Simulation summary

- SiC [F-43m], Si-site N at a perfect (undissociated) screw dislocation, Burgers vector 1/2⟨110⟩, line along ⟨110⟩, core structure: glide set, reconstructed with a double period, one defect per 12.3 Å of line: r2SCAN meta-GGA distance from N to its nearest atom (in the bulk, charge +1) 1.68 Å, Löwdin charge of N (in the bulk, charge +1) 0.04 e